Simulation summary

optB88-vdW//rev-vdW-DF2 gives the reaction of adsorbed cyclo[C(CH2CH3)(O)CHCHCHCHCH] with adsorbed O to adsorbed cyclo[C(CH2CH3)(O)CCHCHCHCH] and OH on Mo(321) (remark: the same calculation in rev-vdW-DF2 missed its lab check) an activation barrier from the separately adsorbed reactants of 1.56 eV.
optB88-vdW//rev-vdW-DF2 predicts that the reaction Ru(cymene)(tmm)* + O* → Ru(CH2C(CH)CH2)(cymene)* + OH* on Ru(0001) (cymene: p-cymene, tmm: trimethylenemethane) (remark: the same calculation in rev-vdW-DF2 missed its lab check) has an activation barrier from the separately adsorbed reactants of 1.22 eV.
optB88-vdW//rev-vdW-DF2 predicts that the reaction of adsorbed cyclo[C(CHCH2)CHCHCHCH] with adsorbed O to adsorbed cyclo[C(CHCH)CHCHCHCH] and OH on Rh(111) (remark: the same calculation in rev-vdW-DF2 missed its lab check) has an activation barrier from the separately adsorbed reactants of 1.61 eV.
rev-vdW-DF2 predicts that the reaction IrF6* + BH2* → IrF5* + BH2F* on Ir(211) (remark: this method missed its lab check; DFT didn't follow the whole path; further bonds break past the saddle) has an activation barrier from the separately adsorbed reactants of 0.46 eV.